Computed values

Task: estimate the HSE06 result for CuCd2GaS4 (Cm).
Answer: computed widest gap near the Fermi level 1.171 eV and computed gap between filled and empty levels 1.171 eV

Task: estimate the r2SCAN+D3(BJ) result for a neutral missing N atom (v_N) (next to 1 In, 3 Sc and 2 Y) in YSc2InN4 (C2/m) (cell size N_atoms = 32).
Answer: computed widest gap near the Fermi level 0.760 eV and computed gap between filled and empty levels 0.000 eV